First-principles data

At the r2SCAN level, Gd5Te7 in C2/m (remark: the magnetic order is undecided) shows a magnetic moment of 0.00 μB/atom. At the r2SCAN level, Sc$_{2}$Ru$_{3}$Si$_{4}$ in C2/c, No. 15 shows a magnetic moment of 0.00 μB/atom. According to r2SCAN, PdBe$_{16}$Sn$_{8}$Ge$_{7}$As$_{32}$ in P2, No. 3 has a magnetic moment of 0.00 μB/atom. According to r2SCAN, Pr2N in R-3m (remark: 4f moments left out) has a magnetic moment of 0.23 μB/atom. At the r2SCAN level, GdFe$_{2}$SiC in Cmcm, No. 63 shows a magnetic moment of 0.00 μB/atom. According to r2SCAN, La2Rh4Bi3 in Cmce has a magnetic moment of 0.00 μB/atom. At the HSE06+D3 level, GeSe$_{2}$ in Fdd2, No. 43 shows a magnetic moment of 0.00 μB/atom. At the r2SCAN level, Sn5Se7 in P21/m shows a magnetic moment of 0.00 μB/atom. At the r2SCAN level, TmMn$_{4}$Al$_{8}$ in I4/mmm, No. 139 (remark: 4f moments left out) shows a magnetic moment of 0.00 μB/atom. According to LDA, Ti2Ta3Mo4 in I4/mmm has a magnetic moment of 0.00 μB/atom. At the r²SCAN0 level, Ba$_{16}$RhZr$_{7}$O$_{32}$ in P4/mmm, No. 123 (remark: the magnetic order is undecided) shows a magnetic moment of 0.02 μB/atom. According to r²SCANh, Ba$_{2}$HfS$_{4}$ in I4/mmm, No. 139 has a magnetic moment of 0.00 μB/atom. According to r2SCAN, Fe$_{3}$Ni$_{4}$ in I4/mmm, No. 139 has a magnetic moment of 1.62 μB/atom. According to r²SCAN+rVV10, SrAg$_{5}$ in P6/mmm, No. 191 has a magnetic moment of 0.00 μB/atom. At the r²SCANh level, Ba3GeCl2 in C2/m shows a magnetic moment of 0.00 μB/atom. According to PBEsol, Mg32Rh31PbSi32 in Cm has a magnetic moment of 0.00 μB/atom. At the r2SCAN level, Ba$_{24}$AgMo$_{7}$O$_{48}$ in P$\bar{1}$, No. 2 (remark: the magnetic order is undecided) shows a magnetic moment of 0.01 μB/atom. At the r²SCAN+rVV10 level, CsEr2Ag3Te5 in Cmcm (remark: 4f moments left out) shows a magnetic moment of 0.00 μB/atom. According to r²SCAN+rVV10, HfBeBi in P4/nmm, No. 129 (remark: the magnetic order is undecided) has a magnetic moment of 0.11 μB/atom. According to r²SCAN+rVV10, Mg$_{4}$Mo$_{2}$O$_{9}$ in P$\bar{3}$c1, No. 165 has a magnetic moment of 0.00 μB/atom. According to r2SCAN, Pb$_{8}$BiIn$_{15}$O$_{40}$ in Cm, No. 8 has a magnetic moment of 0.00 μB/atom. According to r²SCAN+D4, HfSe$_{2}$S in P2$_{1}$/m, No. 11 has a magnetic moment of 0.00 μB/atom. According to r²SCAN+rVV10, YZr$_{2}$Ga in Cmcm, No. 63 has a magnetic moment of 0.00 μB/atom. At the PBEsol level, CaTi$_{63}$ in Fmm2, No. 42 shows a magnetic moment of 0.00 μB/atom. At the HSE06 level, Ba3MgTa2O9 in P63/mmc shows a magnetic moment of 0.00 μB/atom. At the r²SCAN0 level, Sr$_{6}$HfO$_{8}$ in Fm$\bar{3}$m, No. 225 shows a magnetic moment of 0.00 μB/atom. At the r²SCANh level, Ag$_{16}$BiCu$_{8}$P$_{7}$S$_{32}$ in I$\bar{4}$, No. 82 shows a magnetic moment of 0.00 μB/atom. At the r2SCAN level, HfO$_6$RhSr$_2$ in No. 12 shows a magnetic moment of 0.10 μB/atom. At the r2SCAN level, Ag$_{2}$CdSiS$_{4}$ in Pc, No. 7 shows a magnetic moment of 0.00 μB/atom. According to r²SCAN+U, O3-LiCrO$_{2}$ has a magnetic moment of 0.00 μB/atom. At the r2SCAN level, Tb$_{4}$As$_{3}$S in I4/mmm, No. 139 (remark: 4f moments left out) shows a magnetic moment of 0.00 μB/atom. According to HSE06+D3, Zn4(P2S6)3 in C2/m has a magnetic moment of 0.00 μB/atom.